ωB97M-V/SMD//B3LYP-D4 run on water-induced Si–O bond scission in aqueous SiF3-OSiH3 (a molecular model of SiO2), microsolvated by 2 additional waters, in pure water, associative channel (remark: this method missed its lab check) finished: electronic energy of the fourth transition structure (breaking of the Si–O bond) measured from the reactants at infinite separation = -26.4 kJ/mol, electronic energy of the post-reactive complex measured from the reactants at infinite separation = -34.5 kJ/mol